First-principles data

a-Al₂MgO₄, Oᵢ center by HSE06 (remark: this method missed its lab check; a learned potential made the glass; only 3 of 6 sites gave a value) -> standard deviation over sites of the vertical level above valence band (charge -2 to -1) 0.07 eV
a-SnO₂, Al_Sn center by HSE06 (remark: this method missed its lab check; a learned potential made the glass; often inside a band) -> standard deviation over sites of the vertical level above valence band (charge 0 to -1) 0.16 eV
a-WO₃, Ce_W center by HSE06 (remark: this method missed its lab check; a learned potential made the glass; only 2 of 6 sites gave a value) -> standard deviation over sites of the vertical level above valence band (charge -1 to 0) 0.29 eV
a-SiN₁.₃₃₃, Sc_Si center by HSE06 (remark: this method missed its lab check in oxides; a learned potential made the glass; only 3 of 6 sites gave a value) -> standard deviation over sites of the vertical level above valence band (charge 0 to -1) 0.62 eV
a-ZnSnO₃, Oᵢ center by HSE06 (remark: this method missed its lab check; a learned potential made the glass) -> standard deviation over sites of the vertical level above valence band (charge -2 to -1) 0.11 eV
a-Al₂O₃, Mn_Al center by HSE06 (remark: this method missed its lab check; a learned potential made the glass; only 3 of 6 sites gave a value) -> standard deviation over sites of the vertical level above valence band (charge +2 to +1) 0.07 eV
amorphous SrTiO3, S on O's site by HSE06 (remark: this method missed its lab check; a learned potential made the glass; only 2 of 6 sites gave a value) -> standard deviation over sites of the vertical level above valence band (charge +2 to +1) 0.20 eV
amorphous InGaZnO4, N on O's site by HSE06 (remark: this method missed its lab check; a learned potential made the glass; only 3 of 6 sites gave a value) -> standard deviation over sites of the vertical level above valence band (charge 0 to +1) 0.11 eV